formula & case & method & remark & per-cell gain in infrared absorption intensity, given as that of one equally tall line [km/mol] \\
\hline
hydroxylated bixbyite Y2O3(111), with 3.1 bridging OH per nm² & gain peak (mostly the O-H stretch of OH bonded to three Y) in the infrared difference spectrum (after less before, reacting groups only, field normal to the surface, 20 cm-1 line width) of the step O-H* + MoO2Cl2 → O-MoO2Cl* + HCl, 1.9 nm² cell & r2SCAN+rVV10 & not checked against measurements; the product may have lower forms & 11 \\
Ru(0001) covered by a quarter monolayer of hcp-hollow O in a (2×2) structure & gain peak (mostly the C-H stretch of CH3 bonded to N; the lower in wavenumber of 2 such) in the infrared difference spectrum (after less before, reacting groups only, field normal to the surface, 20 cm-1 line width) of the step SiMe3(NMe2) → SiMe3* + NMe2*, 1.0 nm² cell & r2SCAN+rVV10 & not checked against measurements; the product may have lower forms & 5.3 \\
Si(100)-(2×1), with one H on each dimer atom & gain peak (mostly the C-H stretch of CH bonded to two C and Ru) in the infrared difference spectrum (after less before, reacting groups only, field normal to the surface, 20 cm-1 line width) of the step Si-H* + Ru(EtCp)(dmpd) → Si-Ru(EtCp)* + Hdmpd (dmpd = 2,4-dimethylpentadienyl), 1.2 nm² cell & r2SCAN+rVV10 & not checked against measurements; the product may have lower forms & 1.4 \\
amorphous SiO$_{2}$ with 4.1 OH/nm² & gain peak (mostly the bend of OH bonded to Si) in the infrared difference spectrum (after less before, reacting groups only, field normal to the surface, 20 cm-1 line width) of the step O-H* + SiMe3(OEt) → O-SiMe2(OEt)* + CH4, 1.5 nm² cell & r2SCAN+rVV10 & not checked against measurements; one small patch, and a learned potential made the glass; the product may have lower forms & 53 \\